DFT results

r2SCAN meta-GGA gives monoclinic Sr<sub>4</sub>SiGeO<sub>8</sub> (Pc, No. 7) an E<sub>mix</sub> (ref. Sr<sub>2</sub>SiO<sub>4</sub> and Sr<sub>2</sub>GeO<sub>4</sub>, both P21/c) of 4.416 meV atom⁻¹.
AM05 gives triclinic Sr<sub>8</sub>Si<sub>3</sub>GeO<sub>16</sub> (P1, No. 1) (remark: doubtful: it includes the strain energy of another functional's geometry) an E<sub>mix</sub> (ref. Sr<sub>2</sub>SiO<sub>4</sub> and Sr<sub>2</sub>GeO<sub>4</sub>, both P21/c) of 3.606 meV atom⁻¹.